Simulation summary

CaPd3 [Pm-3m] | r2SCAN meta-GGA | energy above the lowest-energy combination of other phases: 49 meV/atom | DOS at E_F: 0.72 per eV per atom